A Cl atom (in Cl4Mo; bonded to Mo; one of 2 alike) of the adsorbed product of the step O-H* + MoCl5 → O-MoCl4* + HCl on α-cristobalite SiO2(101) surface with 4.9 single silanol groups per nm² (surface concentration Γ = 0.61 nm⁻²) was studied in PBEsol ΔSCF on r2SCAN+rVV10 geometries (remark: not checked against measurements; the product may have lower forms), where its Cl 2p3/2 binding energy minus that of Cl bonded to H in gaseous HCl equals -2.02 eV. Within RPBE ΔSCF on r2SCAN+rVV10 geometries, a Cl atom (bonded to Ti, and to Ru of the surface; one of 2 alike) of intact adsorbed TiCl4 on adsorbate-free Ru(0001) (surface concentration Γ = 0.99 nm⁻²) (remark: not checked against measurements) is found to have a Cl 2p3/2 core-electron binding energy shift (ΔCEBE) relative to Cl bound to Ti in an isolated TiCl4 molecule once the adsorbate-free substrate's work function is added of -2.53 eV. Within r2SCAN ΔSCF on r2SCAN+rVV10 geometries, a Cl atom (in Cl3Zr; bonded to Zr; accepting an H bond from O; Cl-Zr 2.46 Å) of the adsorbed product of the step O-H* + ZrCl4 → O-ZrCl3* + HCl on hydroxylated α-Al2O3(0001), with 15.3 bridging OH per nm² (coverage 0.73 per nm²) (remark: not checked against measurements; the product may have lower forms) is found to have a Cl 2p3/2 binding energy minus that of Cl bonded to Zr in gaseous ZrCl4 of -3.61 eV, a Cl 2p3/2 XPS shift due to initial-state effects, relative to Zr-bound Cl in ZrCl4 vapor of -2.80 eV and a Cl 2p3/2 BE shift due to final-state effects, referenced to Cl bound to Zr in ZrCl4 vapor of -0.81 eV. A Cl atom (bonded to Si of the surface; Cl-surface Si 2.07 Å) of reacted Cl2 (split into 2 × Cl (on Si)) on Si(100)-(2×1) with the dangling bond of every dimer atom saturated by one Cl (surface concentration Γ = 0.85 nm⁻²) was studied in HSE06 ΔSCF on r2SCAN+rVV10 geometries (remark: not checked against measurements; other products may be lower), where its ΔBE(Cl 2p3/2) vs. Cl bonded to Cl in Cl2(g) equals -2.94 eV. A Cl atom (bonded to Si of the surface; one of 2 alike) of reacted WCl6 (split into Cl4W (on Ni and Si) and 2 × Cl (on Si)) on clean NiSi(010) (Pnma setting, b the shortest axis) (surface concentration Γ = 0.89 nm⁻²) was studied in RPBE ΔSCF on r2SCAN+rVV10 geometries (remark: not checked against measurements; the thin slab distorts; the surface is metastable, as it has a lower form; other products may be lower), where its Cl 2p3/2 core-electron binding energy shift (ΔCEBE) relative to Cl bound to W in an isolated WCl6 molecule once the adsorbate-free substrate's work function is added equals -2.52 eV. Within RPBE ΔSCF on r2SCAN+rVV10 geometries, a Cl atom (in Cl4Ta; bonded to Ta, and to Ir of the surface; Cl-Ta 2.79 Å, Cl-surface Ir 2.37 Å) of reacted TaCl5 (split into Cl4Ta (on Ir and O) and Cl (on Ir)) on (2×2) phase of fcc-site O on Ir(111) at 1/4 ML coverage (surface concentration Γ = 0.98 nm⁻²) (remark: not checked against measurements; other products may be lower) is found to have a core-level shift (CLS) of Cl 2p3/2, after addition of the surface's pre-adsorption work function, with respect to the mean over the distinct Cl atoms bound to Ta in the free TaCl5 molecule of -2.72 eV. Within r2SCAN ΔSCF on r2SCAN+rVV10 geometries, a Cl atom (bonded to Hf of the surface) of reacted HCl (split into Cl (on Hf) and H (on O)) on OH-terminated m-HfO2(-111) (terminal OH: 2.3 nm⁻², bridging OH: 2.3 nm⁻²) (surface concentration Γ = 0.76 nm⁻²) (remark: not checked against measurements; other products may be lower) is found to have a Cl 2p3/2 binding energy minus that of Cl bonded to H in gaseous HCl of -4.53 eV, a Cl 2p3/2 XPS shift due to initial-state effects, relative to H-bound Cl in HCl vapor of -1.95 eV and a Cl 2p3/2 BE shift due to final-state effects, referenced to Cl bound to H in HCl vapor of -2.58 eV. Within PBEsol ΔSCF on r2SCAN+rVV10 geometries, a Cl atom (bonded to Hf; one of 4 alike) of intact adsorbed HfCl4 on β-Si3N4(10-10) with 4.5 NH2 and 4.5 NH per nm² (coverage 0.76 per nm²) (remark: not checked against measurements) is found to have a Cl 2p3/2 binding energy minus that of Cl bonded to Hf in gaseous HfCl4 of -3.49 eV.